DFT results

Crystal  Symmetry  Functional  Remark  Formation energy [eV/atom]  experiment
rhombohedral AsClSr2  R-3m, #166  PBEsol+D3  -  -1.91  -
orthorhombic ordered Hg0.5Cd0.5Se0.5Te0.5  I212121, #24  LDA  -  -0.28  -
MnPd2Pb  Fm-3m  optB86b-vdW  -  -0.12  -
tetragonal CuRuTi  I4mm, #107  r²SCAN+SOC  -  -0.29  -
orthorhombic CoLa2RhSi6  Amm2, #38  MACE-MPA-0 (machine-learned potential)  -  -0.77  -
cubic PtTi2W  Fm-3m, #225  HSE06  -  -0.59  -
orthorhombic CSi  I212121, #24  rSCAN  doubtful: it includes the strain energy of another functional's geometry  0.60  CSi (cubic, beta, F-43m): formation enthalpy -65.3 kJ/mol (298.15 K)
hexagonal AsC2SbZr4  P-6m2, #187  r2SCAN  -  -1.06  -